With r2SCAN+SOC, we obtain for Ag3Cu(100) (P4/nmm, No. 129) (5.7 Å thin film) an electron work function of 4.22 eV. Calculations on RuCoNi(100) (C2/m, No. 12) (20.9 Å thin film) with DFT (r2SCAN) yield a surface energy of 2.46 J m⁻². Calculations on Cd_In (site 8 of 8) in ordered InAs0.625Sb0.375 (Pm, No. 6) (sublattice concentration 1/16) with SevenNet-0+D3(BJ) (machine-learned potential) yield a ΔE_sub of 0.14 eV. Calculations on Co3PdNi2(11-20) (P3m1, No. 156) (3.8 Å thin film) with MACE-MPA-0 (machine-learned potential) yield a surface energy of 2.12 J m⁻². With DFT-PBEsol, we obtain for Ca2BiPO6 (Cmc21) a heat of formation of -2.61 eV atom⁻¹. With DFT (LDA), we obtain for a 2D slab of Ca2PbI6 (P-31m, No. 162) (number of layers: 1) an ionization energy of 6.70 eV. Calculations on Sr_Np in NpAl2 (Fd-3m, No. 227) (25% Sr-doped) with DFT-PBEsol yield an a-axis lattice constant of 7.790 angstrom, a ⟨d⟩ from the doped site to its 16 NNs of 3.305 angstrom and a relative variation of the volume per atom of 5.446 %. Calculations on a neutral C vacancy (next to 3 Mo and 3 Nb) in TaNbMo2C2 (P3m1) (24-atom cell, from the pure elements) with r2SCAN+SOC yield a defect formation energy of 2.49 eV. With DFT-PBEsol, we obtain for ScIrO4(010) (P21/c, No. 14) (7.6 Å thin film) a mean density of states in a window of roughly ±0.2 eV centred on E_F of 0.520 states/eV per atom. Calculations on Zr2Ni4ZnAl (P-3m1, No. 164) with DFT (LDA) (remark: doubtful: it includes the strain energy of another functional's geometry) yield a heat of formation of -0.56 eV atom⁻¹. Calculations on a (110) slab of AgBO2 (silver metaborate) (I-42d, No. 122) (14.8 Å thin film) with revTPSS yield a theoretical minimum direct band gap of 1.355 eV. With GW (G₀W₀@HSE06), we obtain for Ge_N (6-fold site) in wurtsalt ZnZrN2 (sublattice concentration 1/18) (remark: doubtful) a theoretical largest gap near E_F of 0.963 eV. Calculations on Ti3VZnAlC2 (Cm) with DFT-PBEsol yield a mean density of states in a window of roughly ±0.4 eV centred on E_F of 0.528 states/eV per atom and an energy relative to the composition-weighted average of V4ZnAlC2 and Ti4ZnAlC2 in their P-6m2 forms of -6.589 meV per atom. With optB88-vdW, we obtain for S_Se[0] in ordered HgS0.5Se0.5 (P3m1, No. 156) (36-atom host supercell, chemical potentials taken from the elemental phases) (remark: doubtful: it includes the strain energy of another functional's geometry) a defect formation energy of -0.32 eV. With MACE-MPA-0 (machine-learned potential), we obtain for MgAuCu2(100) (I4/mmm, No. 139) (3.9 Å thin film) a surface energy of 1.01 J m⁻². With DFT (r2SCAN), we obtain for Ti4Ag4Cu4AlGa3 (P-43m) a V/N of 14.9 Å^3/atom. With DFT-PBEsol, we obtain for CaBi(10-10) (P63/mmc, No. 194) (16.8 Å thin film) a surface energy of 0.57 J m⁻². Calculations on Sr2Rh4PdSb3 (P-4m2) with DFT (r2SCAN) yield a mean density of states in a window of roughly ±0.4 eV centred on E_F of 0.697 states/eV per atom. With MACE-MPA-0 (machine-learned potential), we obtain for SrAuAs(11-20) (P-6m2, No. 187) (4.4 Å thin film) a surface energy of 0.70 J m⁻². With WC, we obtain for KScSe2(11-20) (P-3m1, No. 164) (13.7 Å thin film) (remark: doubtful: it includes the strain energy of another functional's geometry) a surface energy of 0.52 J m⁻². Calculations on YNiCuSi2(100) (I-4m2, No. 119) (7.9 Å thin film) with DFT (LDA) yield a mean density of states in a window of roughly ±0.2 eV centred on E_F of 0.631 states/eV per atom. Calculations on Sc5PdGa4(101) (P4/mmm, No. 123) (13.0 Å thin film) with DFT-PBEsol yield a mean density of states in a window of roughly ±0.2 eV centred on E_F of 0.665 states/eV per atom. With DFT (LDA), we obtain for La4SbTe2S (P2/m, No. 10) a theoretical band-gap energy of 0.00 eV. With MS-PBEl, we obtain for Hf_i[0] in Hf5Pt3 (P63/mcm, No. 193) (supercell of 32 atoms) a mean density of states in a window of roughly ±0.4 eV centred on E_F of 0.892 states/eV per atom.